First-principles data

Formula & Case & Functional & Remark & Core-level Al 2p3/2 binding energy (from the vacuum level of the adsorbate-free surface, calibrated to one measured line) [eV] \\
\hline
bare α-Al2O3 (0001) substrate & surface Al atom (bonded to 3 O, and to Ru of the adsorbate; 0.5 Å above the adsorbate-free surface's top heavy atom) beside intact adsorbed RuCp2, 0.73 nm⁻² coverage & r2SCAN ΔSCF on r2SCAN+rVV10 geometries & its lab check passed, but had no case like this; its calibration, in a metal, may not carry over & 78.23 \\